Task: estimate the PBEsol on r2SCAN geometries result for the nitrogen recoil atom in AlN (#186) (wurtzite, PKA bonded to 4 Al, 192-atom supercell at 0 K, recoil direction [0.19 0.81 -1 0.17], 14° from the direction to a bonded neighbor, impact parameter 0.4 Å with the Al atom 1.8 Å ahead, single trajectory at a PKA energy of 61.6 eV) (remark: not checked against measurements).
Answer: maximum potential energy along the trajectory relative to the perfect crystal 41.78 eV

Task: estimate the r2SCAN result for the silicon recoil atom in Si (#227) (E_PKA = 13.1 eV, single run, coordination 4 Si, 144-atom box, 0 K, recoil angle ≈3° to [111] and 3° to a PKA-to-neighbor bond vector, impact parameter b = 0.1 Å for Si 2.4 Å ahead) (remark: not checked against measurements).
Answer: maximum potential energy along the trajectory relative to the perfect crystal 10.68 eV

Q: What does HSE06 on r2SCAN geometries give for the oxygen recoil atom in HfO2 (monoclinic baddeleyite structure, axes a < b < c, β = 99°, bonded to 3 Hf, 192-atom cell at 0 K, kicked along [0.79 -1 0.68], 33° from pointing at a bonded neighbour, on a line that passes 1.0 Å from the O atom 2.6 Å ahead, one trajectory after a recoil of 29.7 eV) (remark: not checked against measurements)?
A: The maximum potential energy along the trajectory relative to the perfect crystal is 20.94 eV.

Q: What does r2SCAN molecular dynamics give for a recoiling Si atom in SiC (P63mc) (4H polytype, on one of the polytype's inequivalent sites, bonded to 4 C, 192-atom cell at 0 K, kicked along [1 -0.01 -0.99 -0.23], 4° from pointing at a bonded neighbour, on a line that passes 0.1 Å from the C atom 1.9 Å ahead, one trajectory after a recoil of 20.6 eV)?
A: The PE at 37.42 fs, referenced to the perfect lattice is 17.46 eV, the PE at 54.77 fs, referenced to the perfect lattice is 17.00 eV, the PE at 84.02 fs, referenced to the perfect lattice is 15.66 eV, the PE at 123 fs, referenced to the perfect lattice is 15.42 eV, the PE at 184.74 fs, referenced to the perfect lattice is 14.34 eV and the PE at 275.71 fs, referenced to the perfect lattice is 13.54 eV.

Q: What does RPBE on r2SCAN geometries give for the nitrogen recoil atom in Si3N4 (β-Si3N4, 182-atom supercell, T = 0 K, single 17.2 eV recoil event, site not on a 3-fold axis, coordinated by 3 Si, initial velocity ≈3° from [-1010] and 55° from the vector to a bonded atom, N lying 4.1 Å along and 0.5 Å off the recoil line) (remark: not checked against measurements)?
A: The maximum potential energy along the trajectory relative to the perfect crystal is 13.66 eV.

Q: What does HSE06 on r2SCAN geometries give for the germanium recoil atom in Ge (#227) (primary knock-on atom with 4 bonds to Ge, given 14.3 eV of kinetic energy along [-1 -0.32 -0.49], 54° from head-on with a bonded neighbor, aimed 0.6 Å wide of the Ge atom 4.7 Å ahead, one 144-atom simulation at 0 K) (remark: not checked against measurements)?
A: The maximum potential energy along the trajectory relative to the perfect crystal is 12.30 eV.

Task: estimate the HSE06 on r2SCAN geometries result for the magnesium recoil atom in MgO (#225) (E_recoil = 39.1 eV, single run, T = 0 K, N = 184 atoms, CN = 6 (O), PKA direction [-0.03 0.87 1], 41° off the PKA→O bond vector, impact parameter b = 0.2 Å to Mg 3.0 Å ahead) (remark: not checked against measurements).
Answer: maximum potential energy along the trajectory relative to the perfect crystal 23.94 eV

Task: estimate the HSE06 on r2SCAN geometries result for a recoiling Al atom in Al2O3 (corundum structure, bonded to 6 O, 190-atom cell at 0 K, kicked along [1 -0.1 -0.9 0.02], 42° from pointing at a bonded neighbour, on a line that passes 0.5 Å from the Al atom 2.8 Å ahead, one trajectory after a recoil of 88.7 eV) (remark: not checked against measurements).
Answer: maximum potential energy along the trajectory relative to the perfect crystal 60.96 eV

Q: What does RPBE on r2SCAN geometries give for the germanium recoil atom in ordered Si0.5Ge0.5 (#216) (primary knock-on atom with 4 bonds to Si, given 20.6 eV of kinetic energy along [1 0.08 0.09], 55° from head-on with a bonded neighbor, aimed 1.4 Å wide of the Si atom 4.4 Å ahead, one 144-atom simulation at 0 K) (remark: not checked against measurements)?
A: The maximum potential energy along the trajectory relative to the perfect crystal is 15.26 eV.

Q: What does RPBE on r2SCAN geometries give for the oxygen recoil atom in SiO2 (α-quartz type, PKA coordinated by 2 Si, 180-atom supercell, 0 K, recoil direction [1 -0.75 -0.25 0.2], 66° from the direction to a bonded neighbor, impact parameter 1.4 Å with the O atom 3.0 Å ahead, PKA energy 17.2 eV, single trajectory) (remark: not checked against measurements; may be off, as a trajectory didn't conserve energy well)?
A: The maximum potential energy along the trajectory relative to the perfect crystal is 12.82 eV.